Calculated properties

free-standing HfO2 slab (parent phase: tetragonal P42/nmc, orientation: (101), cation layers: 5), indexed on a 3.6 × 3.6 × 5.2 Å cell, with 4 HF taken up on each face per 45 Å² cell | r2SCAN on r2SCAN+rVV10 geometries (remark: not checked against measurements) | energy of the uncleaved crystal above the bulk monoclinic phase (space group P21/c): 147.5 meV per cation
isolated slab with 3 metal-atom layers built from bulk ferroelectric Pca21 Hf0.5Zr0.5O2 in the (010) orientation, polar axis c, Hf and Zr in alternate planes, bare | HSE06 on r2SCAN+rVV10 geometries (remark: not checked against measurements) | energy of the uncleaved crystal above the bulk monoclinic phase (space group P21/c): 66.5 meV per cation
free-standing ZrO2 slab (parent phase: tetragonal P42/nmc, orientation: (112), cation layers: 8), indexed on a 3.6 × 3.6 × 5.2 Å cell, with 1 × (O replaced by 2 Cl) on each face per 37 Å² cell | LDA on r2SCAN+rVV10 geometries (remark: not checked against measurements) | energy of the uncleaved crystal above the bulk monoclinic phase (space group P21/c): 54.7 meV per cation